Simulation summary

## C2H9N11O8 in C2/c, monoclinic
PET-OMAD-S+D3(BJ) (machine-learned potential) results
remark: without LO-TO splitting
top optical phonon: 3457 cm⁻¹

## BiS2 in C2/m, monoclinic, -0.8% uniaxial deformation along [001]
r2SCAN+D3(BJ) results
energy relative to the unstrained cell: 0.262 meV/atom
uniaxial stress, positive in tension: -0.367 GPa

## Eu2Zn7Al in P-4m2, tetragonal
hybrid DFT (HSE06) results
remark: doubtful
density of states within about 0.2 eV of the Fermi level: 0.470 states/eV per atom
spin polarisation near the Fermi level: -1.47 %

## CuNCO in Cm, +2.4% uniaxial strain along [010]
DFT-PBEsol results
mean electron mass: 1.42 electron masses

## CoCu in P-3m1, trigonal, external pressure of 10 GPa
rSCAN results
density of states within about 0.2 eV of the Fermi level: 0.545 states/eV per atom
spin polarisation near the Fermi level: -54.34 %
largest spin moment on one atom: 1.908 μB

## Eu4Sb2O in I4/mmm, tetragonal, +1.6% biaxial strain parallel to (001)
SevenNet-l3i5 (machine-learned potential) results
energy relative to the unstrained cell: 3.762 meV/atom
mean in-plane stress, positive in tension: 1.274 GPa

## wurtzite-derived Mg2PN3, under biaxial strain of +2.4% in the (100) plane, other dimensions fixed
SCAN results
calculated smallest direct gap: 4.827 eV

## ZrW2TiC4 in C2/m
DFT (LDA) results
remark: doubtful: it includes the strain energy of another functional's geometry
energy of formation: -0.50 eV per atom

## TiHf2VO8 in C222, orthorhombic
DFT (r2SCAN) results
volume: 12.5 Å³ per atom

## NiPtF6 in R-3, rhombohedral
HISS results
largest spin moment on one atom: 1.806 μB

## ordered In0.75Ga0.25Te0.25Se0.75 in Pm, monoclinic, Pm ordering, 28% unlike pairs
rev-vdW-DF2 results
density: 5.349 g/cm³
mean distance to the nearest neighbour: 2.659 Å
lattice constant a: 7.038 Å
lattice constant b: 4.073 Å
lattice constant c: 17.05 Å
β of the conventional cell: 98.55 °

## PdCuPTe2 in Cmc21, orthorhombic
DFT (r2SCAN) results
energy of formation: -0.17 eV per atom